Calculated properties

single Ge adatom on uncoated InP(110)
functional: r2SCAN+rVV10
adatom–P bond length (shortest) at the lowest-barrier diffusion transition state: 2.44 Å
adatom height at the transition state of the easiest hop, relative to the clean surface's outermost atom: 1.32 Å
Bader partial charge at the lowest-barrier hop's transition state: 0.19 e
adatom local spin magnetic moment, magnitude, by Hirshfeld analysis at the saddle of the minimum-barrier hop: 0.04 μ_B